Computed values

rev-vdW-DF2 gives NaLaHf2O6 (space group R3) a mean atomic volume of 13.3 Å³ per atom. DFT (r2SCAN) predicts that Cs₂Be₂Br₅Cl (space group Cm, #8) has a mean atomic volume of 33.3 Å³ per atom. CHGNet 0.3.0 (machine-learned potential) predicts that Cs₃Ag₂Cl₂Br₃ (space group I4/mmm, #139) has a mean atomic volume of 39.0 Å³ per atom. BLYP gives MoPt₄ (space group I4/m, #87) (+1% biaxial strain in the (001) plane) a mean atomic volume of 16.6 Å³ per atom. DFT (PBEsol) predicts that InGa₆As₇ (space group I-4m2, #119) has a mean atomic volume of 23.4 Å³ per atom. DFT (r2SCAN) gives silver tetraiodozincate (space group I-4, #82) a mean atomic volume of 35.9 Å³ per atom. PET-OMat-S (machine-learned potential) predicts that BaMg2O3 (space group Immm) (+0.8% biaxial strain in the (100) plane) has a mean atomic volume of 13.9 Å³ per atom. r2SCAN-L gives NiCu₂Pt (space group P4/mmm, #123) a mean atomic volume of 12.5 Å³ per atom.